1. tetragonal Pt₄Ni₃Mo (space group I4/mmm): DFT (r2SCAN) computed band-gap energy 0.00 eV
2. rhombohedral EuOF (space group R3̄m): DFT (r2SCAN) conduction-band density-of-states effective mass 9.3 m₀, NC (300 K) 7.1e+20 cm⁻³, gap to the next-higher conduction band in the same spin channel 0.00 eV, hole mass 11 m₀, mdh* 7.3 m₀, VB effective density of states at 300 K 5e+20 cm⁻³
3. tetragonal ZnFeTa₄ (space group P4/mcc): DFT (r2SCAN) plasma frequency ωp 2.04 eV, r.m.s. Fermi speed 1.83 ×10⁵ m/s, bulk resistivity × electron mean free path 24.0 ×10⁻¹⁶ Ω m², smallest principal plasma frequency 1.93 eV, ħω_p (max) 2.09 eV, resistivity–mean free path product along the best axis 22.6 ×10⁻¹⁶ Ω m²
4. monoclinic SmNa₂SbS₄ (space group P2/m): DFT (r2SCAN) dNN(Sb–S) 2.76 angstrom, dNN(Sm–S) 2.80 angstrom, dNN(Na–S) 2.91 angstrom